Task: estimate the rev-vdW-DF2 result for Pt(PF3)3 adsorbed on Si-terminated PtSi(011) (axes b < a < c).
Answer: shortest adsorbate-to-substrate Pt–Si bond distance 2.41 Å, minimum Pt-Pt bond length between adsorbate and surface 3.07 Å, length of the longest Pt-P bond within the adsorbed species 2.27 Å and length of the longest F-P bond within the adsorbed species 1.58 Å